First-principles data

When the reaction AlF3* → AlF2* + F* on Mo(110) is calculated with r2SCAN+rVV10//rev-vdW-DF2 (remark: the same calculation in rev-vdW-DF2 missed its lab check), the intrinsic activation energy of the surface step, from the adsorbed reactant is 0.54 eV and the apparent activation energy relative to the gas-phase reactant is -1.74 eV.

When the reaction CH3CH(CH3)NC(CH3)NC(CH3)CH3* → CH3CH(CH3)NC(CH3)NC(CH2)CH3* + H* on Cu(111) is calculated with rev-vdW-DF2 (remark: this method missed its lab check), the intrinsic activation energy of the surface step, from the adsorbed reactant is 0.62 eV and the apparent activation energy relative to the gas-phase reactant is -0.40 eV.

We ran rev-vdW-DF2 on the reaction SiH2I* → SiHI* + H* on Si-terminated TaSi2(10-12) (remark: this method missed its lab check) and found that its intrinsic activation energy of the surface step, from the adsorbed reactant is 0.22 eV.

We ran optB88-vdW//rev-vdW-DF2 on the reaction cyclo[C(CH2CH3)CH2CH2CHCH]* → EtCpH* + H* on Al/Ir-terminated IrAl(110) (EtCpH: 1-ethylcyclopentadiene) (remark: the same calculation in rev-vdW-DF2 missed its lab check; the barrier may be too low, as DFT didn't follow the whole path) and found that its intrinsic activation energy of the surface step, from the adsorbed reactant is 0.74 eV.

We ran rev-vdW-DF2 on the reaction Ru(cymene)(chd)* → Ru(cyclo[CH2CHCHCHCHCH])(cymene)* + H* on Ru(0001) precovered with 0.6 cymene per nm² (1.59 nm² cell, chd: 1,3-cyclohexadiene, cymene: p-cymene) (remark: this method missed its lab check on clean surfaces' barriers) and found that its intrinsic activation energy of the surface step, from the adsorbed reactant is 0.84 eV and its ΔΔE_TS (covered − clean, each vs. gas phase) is 0.39 eV.

We ran r2SCAN+rVV10//rev-vdW-DF2 on *SiCl2I → *SiCl2 + *I on C54-TiSi2(111) (Si-terminated) (remark: the same calculation in rev-vdW-DF2 missed its lab check) and found that its intrinsic activation energy of the surface step, from the adsorbed reactant is 0.08 eV.

When the surface reaction CH2NH_ads → CHNH_ads + H_ads on CoSi(100), Co/Si termination is calculated with RPBE//rev-vdW-DF2, the intrinsic activation energy of the surface step, from the adsorbed reactant is 0.81 eV and the apparent activation energy relative to the gas-phase reactant is -0.42 eV.

When splitting of chemisorbed Al(CH3)Br into adsorbed Al(CH3) and a bromine adatom on Al-terminated Al3Ta(110) is calculated with r2SCAN+rVV10//rev-vdW-DF2 (remark: the same calculation in rev-vdW-DF2 missed its lab check; the saddle has no imaginary mode on a rigid slab; the top lies below the separated reactants or products), the intrinsic activation energy of the surface step, from the adsorbed reactant is 0.39 eV.

When the surface reaction CH3C(CH)NCHCHNC(CH2)CH3_ads → CH3C(CH)NCHCHNC(CH)CH3_ads + H_ads on NiAl(110), Al/Ni termination is calculated with r2SCAN+rVV10//rev-vdW-DF2 (remark: the same calculation in rev-vdW-DF2 missed its lab check), the intrinsic activation energy of the surface step, from the adsorbed reactant is 0.40 eV.

We ran optB88-vdW//rev-vdW-DF2 on the loss of one Cl atom from adsorbed RhCl(CO)2 to the Rh(111) surface, leaving Rh(CO)2* and Cl*, at a chlorine precoverage of 3.0 atoms per nm² (1.01 nm² cell) (remark: the same calculation in rev-vdW-DF2 missed its lab check on clean surfaces' barriers) and found that its intrinsic activation energy of the surface step, from the adsorbed reactant is 0.44 eV, its apparent activation energy relative to the gas-phase reactant is -3.00 eV and its ΔΔE_TS (covered − clean, each vs. gas phase) is 0.30 eV.

We ran r2SCAN+rVV10//rev-vdW-DF2 on the reaction Ti(N(CH3)2)2(NH2)Cl* → Ti(N(CH3)2)2(HCl)(NH)* on N/Ti-terminated TiN(100) (remark: the same calculation in rev-vdW-DF2 missed its lab check) and found that its intrinsic activation energy of the surface step, from the adsorbed reactant is 2.75 eV.

We ran rev-vdW-DF2 on the reaction Al(N(CH3)2)2(CH3)* → Al(N(CH3)2)(CH3)* + N(CH3)2* on Al-terminated Al3Ti(110) (remark: this method missed its lab check) and found that its intrinsic activation energy of the surface step, from the adsorbed reactant is 0.78 eV and its apparent activation energy relative to the gas-phase reactant is -1.83 eV.

We ran r2SCAN+rVV10//rev-vdW-DF2 on bond scission in SiH3Cl* yielding SiH3* + Cl* on Si-terminated CoSi2(111) after adsorption of an additional 16.1 Si atoms nm⁻² (1.12 nm² cell) (remark: the same calculation in rev-vdW-DF2 missed its lab check on clean surfaces' barriers) and found that its intrinsic activation energy of the surface step, from the adsorbed reactant is 0.80 eV, its reverse activation energy relative to the separately adsorbed products is 1.95 eV, its apparent activation energy relative to the gas-phase reactant is 0.52 eV and its ΔΔE_TS (covered − clean, each vs. gas phase) is 0.02 eV.

When the reaction SiOH* → OH* + Si* on Si-terminated hexagonal MoSi2(10-11) is calculated with RPBE//rev-vdW-DF2, the intrinsic activation energy of the surface step, from the adsorbed reactant is 0.97 eV.

When the reaction Al(C2H5)3* → Al(C2H5)2* + C2H5* on Al-terminated RuAl(100) precovered with 1.9 tmm per nm² (1.07 nm² cell, tmm: trimethylenemethane) is calculated with rev-vdW-DF2 (remark: this method missed its lab check on clean surfaces' barriers; the barrier may be too high, as the path starts above the reactants' lowest state), the intrinsic activation energy of the surface step, from the adsorbed reactant is 1.14 eV, the apparent activation energy relative to the gas-phase reactant is -0.50 eV and the ΔΔE_TS (covered − clean, each vs. gas phase) is 0.40 eV.

When the decomposition of the PH adsorbate to H and P adatoms on mixed Al/Co-terminated CoAl(110) is calculated with optB88-vdW//rev-vdW-DF2 (remark: the same calculation in rev-vdW-DF2 missed its lab check; the saddle is mainly another motion than the bond's breaking), the intrinsic activation energy of the surface step, from the adsorbed reactant is 0.40 eV.

When the reaction Al(acac)* → Al* + acac* on Al/Rh-terminated RhAl(110) (acac: acetylacetonate) is calculated with RPBE//rev-vdW-DF2 (remark: the saddle has no imaginary mode on a rigid slab; the barrier may be too low, as DFT didn't follow the whole path; DFT didn't follow the whole path), the intrinsic activation energy of the surface step, from the adsorbed reactant is 3.19 eV.

When splitting of SiH3CH3* into CH3* + SiH3* on the mixed nickel/silicon-terminated NiSi(111) surface is calculated with rev-vdW-DF2 (remark: this method missed its lab check), the intrinsic activation energy of the surface step, from the adsorbed reactant is 1.31 eV and the apparent activation energy relative to the gas-phase reactant is 0.93 eV.

We ran RPBE//rev-vdW-DF2 on the reaction MoO(NH2)Cl2* → MoOCl2* + NH2* on Mo/N-terminated β-Mo2N(001) and found that its intrinsic activation energy of the surface step, from the adsorbed reactant is 1.31 eV.

We ran optB88-vdW//rev-vdW-DF2 on the reaction Al(CH3CH(CH2)CH3)2(CH3CH(CH3)O)* → Al(CH3CH(CH2)CH3)(CH3CH(CH3)O)* + CH3CH(CH2)CH3* on Al-terminated γ-TiAl(110) (remark: the same calculation in rev-vdW-DF2 missed its lab check) and found that its intrinsic activation energy of the surface step, from the adsorbed reactant is 0.09 eV and its apparent activation energy relative to the gas-phase reactant is -2.07 eV.

We ran rev-vdW-DF2 on the reaction SiCl2N(CH3)2* → N(CH3)2* + SiCl2* on Si-terminated IrSi(011) (axes b < a < c) (remark: this method missed its lab check) and found that its intrinsic activation energy of the surface step, from the adsorbed reactant is 0.49 eV.

When the reaction SiI2N(CH3)2* → SiIN(CH3)2* + I* on Si-terminated tetragonal WSi2(112) is calculated with r2SCAN+rVV10//rev-vdW-DF2 (remark: the same calculation in rev-vdW-DF2 missed its lab check), the intrinsic activation energy of the surface step, from the adsorbed reactant is 0.06 eV.

We ran r2SCAN+rVV10//rev-vdW-DF2 on the reaction cyclo[CCCH2CH2CCHCH2CH2]* → cyclo[CCCH2CH2CHCCH2CH]* + H* on Ir(211) (remark: the same calculation in rev-vdW-DF2 missed its lab check) and found that its intrinsic activation energy of the surface step, from the adsorbed reactant is 0.73 eV.

We ran r2SCAN+rVV10//rev-vdW-DF2 on the reaction Ru(chd)(CO)2* → Ru(CO)2* + chd* on Ru/Si-terminated CsCl-type RuSi(110) (chd: 1,3-cyclohexadiene) (remark: the same calculation in rev-vdW-DF2 missed its lab check) and found that its intrinsic activation energy of the surface step, from the adsorbed reactant is 1.46 eV.

We ran optB88-vdW//rev-vdW-DF2 on the reaction SiHF3* → SiHF2* + F* on Si-terminated NiSi2(111) (remark: the same calculation in rev-vdW-DF2 missed its lab check) and found that its intrinsic activation energy of the surface step, from the adsorbed reactant is 1.11 eV and its apparent activation energy relative to the gas-phase reactant is 0.84 eV.

When the reaction HCN* → CH* + N* on Al/Sc-terminated Al3Sc(111) is calculated with RPBE//rev-vdW-DF2, the intrinsic activation energy of the surface step, from the adsorbed reactant is 0.72 eV and the apparent activation energy relative to the gas-phase reactant is -0.18 eV.

When the reaction CpH* → (Cp)* + H* on Ni(111) is calculated with rev-vdW-DF2 (remark: this method missed its lab check), the intrinsic activation energy of the surface step, from the adsorbed reactant is 0.26 eV and the apparent activation energy relative to the gas-phase reactant is -1.47 eV.

When the reaction CHCHO* → C2H2* + O* on Pt(111) is calculated with RPBE//rev-vdW-DF2, the intrinsic activation energy of the surface step, from the adsorbed reactant is 1.91 eV.

We ran rev-vdW-DF2 on the reaction CO* → C* + O* on Si-terminated NbSi2(10-12) (remark: this method missed its lab check) and found that its intrinsic activation energy of the surface step, from the adsorbed reactant is 1.04 eV and its apparent activation energy relative to the gas-phase reactant is -0.37 eV.

When the reaction CH3NC* → CH2NC* + H* on Co(0001) is calculated with r2SCAN+rVV10//rev-vdW-DF2 (remark: the same calculation in rev-vdW-DF2 missed its lab check), the intrinsic activation energy of the surface step, from the adsorbed reactant is 1.10 eV.

When the reaction cyclo[CH(SiCl3)CHCHCHCH]* → (Cp)* + SiCl3* on Si-terminated Mo3Si(110) is calculated with r2SCAN+rVV10//rev-vdW-DF2 (remark: the same calculation in rev-vdW-DF2 missed its lab check), the intrinsic activation energy of the surface step, from the adsorbed reactant is 0.60 eV and the apparent activation energy relative to the gas-phase reactant is -0.22 eV.

We ran optB88-vdW//rev-vdW-DF2 on the reaction AlH3(N(CH3)3)* → AlH2(N(CH3)3)* + H* on Al-terminated θ-CuAl2(001) precovered with 2.2 dmap per nm² (1.83 nm² cell, dmap: 1-dimethylamino-2-propoxide) (remark: the same calculation in rev-vdW-DF2 missed its lab check on clean surfaces' barriers; the surface itself rearranges; the saddle has no imaginary mode on a rigid slab) and found that its intrinsic activation energy of the surface step, from the adsorbed reactant is 0.61 eV.